Calculated properties

Q: What does HSE06+D3(BJ) give for antimony incorporated on the magnesium sublattice in zinc blende MgTe (dopant: Sb, 12.5%) (remark: doubtful)?
A: The net μ_spin per cell is 0.250 μB and the largest local magnetic moment (spin contribution) is 0.048 μB.

Task: estimate the r2SCAN result for Cd substituting for Sc in ScAl3O6 (R3) (1 in 4).
Answer: net μ_spin per cell 0.999 μB and largest local magnetic moment (spin contribution) 0.123 μB

Task: estimate the r2SCAN result for a neutral cadmium vacancy (site 2 of 2) in ordered Cd0.25Zn0.75O (P3m1) (48-atom supercell) (remark: doubtful: the moment doesn't fit the electron count, so bands are partly filled on this k-mesh).
Answer: net μ_spin per cell 1.75 μB and largest local magnetic moment (spin contribution) 0.425 μB

Q: What does HSE06 give for nitrogen incorporated on the oxygen sublattice (1-fold site) in tetragonal TiPbO3 (dopant: N, 8.33%) (remark: doubtful)?
A: The net μ_spin per cell is 0.000 μB and the largest local magnetic moment (spin contribution) is 0.002 μB.